## As2Ba2Sn [P21/c]
r2SCAN+rVV10 results
incompressibility: 37 GPa

## MgRuO4 [P2/c]
DFT (r2SCAN) results
incompressibility: 146 GPa